{"formula": "Si on Hf's site near the interface of monoclinic HfO2(001) on amorphous SiO2", "case": "3.9 Å from interface 1 on the m-HfO2 side, 7-fold O-coordinated site", "xc": "DFT-HSE06", "remark": "one site in one model; a metastable level; this method missed its lab check", "trap energy above the monoclinic HfO2 valence band, 0/-1 transition [eV]": 4.99, "depth of the 0/-1 charge transition level (CTL) below the CB edge of monoclinic HfO2 [eV]": 0.70, "defect level (0/-1) above EV of a-SiO2 [eV]": 5.54, "depth of the (0/-1) defect level below the conduction band edge of amorphous SiO2 [eV]": 1.93, "trap energy above the monoclinic HfO2 valence band, -1/-2 transition [eV]": 4.86, "depth of the -1/-2 charge transition level (CTL) below the CB edge of monoclinic HfO2 [eV]": 0.82}